Simulation summary

Stillinger-Weber (force field) gives Cd₆S₅Se [P3m1, no. 156] a min. optical phonon freq. at Γ (imag. as negative) of 42.46 cm-1.
PET-OMat-S (machine-learned potential) predicts that GaNaSe₂ [I-42d, no. 122] has a min. optical phonon freq. at Γ (imag. as negative) of 51.63 cm-1.
LDA predicts that MgSnN2 [R3m] (+3% biaxial strain in the (11-20) plane, other dimensions held) has a min. optical phonon freq. at Γ (imag. as negative) of 118.5 cm-1.
GGA-PBE gives PbSb2O6-type SrSb2O6 [P-31m] (-2.4% biaxial strain in the (0001) plane) a min. optical phonon freq. at Γ (imag. as negative) of 120.2 cm-1, a mean clamped-ion dielectric constant of 3.377, a directionally averaged long-wavelength refractive index of 1.838 and a birefringence (ne − no) of -0.159.
GGA-PBEsol gives AuCu3-type Sn₃Th (under biaxial strain of -3% in the (001) plane, other dimensions fixed) a min. optical phonon freq. at Γ (imag. as negative) of 84.97 cm-1.
GGA-PBEsol predicts that PdCs₂I₆ [I4/mmm, no. 139] has a min. optical phonon freq. at Γ (imag. as negative) of 13.38 cm-1.
GGA-PBE gives ordered InP₀.₇₅Sb₀.₂₅ [Amm2, no. 38] a min. optical phonon freq. at Γ (imag. as negative) of 34.24 cm-1.
GGA-PBEsol predicts that PdRb₂C₂ [P-3m1, no. 164] has a min. optical phonon freq. at Γ (imag. as negative) of 38.28 cm-1, a mean clamped-ion dielectric constant of 5.359 and a directionally averaged long-wavelength refractive index of 2.315.
GGA-PBEsol predicts that β-GaN (-2.4% (110) biaxial strain) has a min. optical phonon freq. at Γ (imag. as negative) of 553.2 cm-1.
PET-MAD-S 1.6 (machine-learned potential) gives ordered Cd₀.₅Zn₀.₅S₀.₅Se₀.₅ [Pmm2, no. 25] (+1.6% axial strain in the [001] direction) a min. optical phonon freq. at Γ (imag. as negative) of 61.71 cm-1.
RPBE predicts that rock-salt InN [Fm-3m, no. 225] (+0.8% (001) biaxial strain) has a min. optical phonon freq. at Γ (imag. as negative) of 195.0 cm-1.
rev-vdW-DF2 gives SnZrS2Se2 [P2/m] a min. optical phonon freq. at Γ (imag. as negative) of 34.25 cm-1.